1. V2Cu (Immm): r2SCAN meta-GGA modulus of elasticity in shear 66 GPa, tensile modulus 172 GPa
2. Ni5Si2 (Cccm): RPBE (remark: −0.03 eV on another face) H adsorption energy minus OH adsorption energy (RPBE) -0.28 eV
3. Rb3AuSn4 (Pmmn): HSE06 hybrid DFT theoretical band gap 1.0 eV
4. Y2OS2 (P21/c): r2SCAN meta-GGA optical dielectric constant calculated with r2SCAN 5.72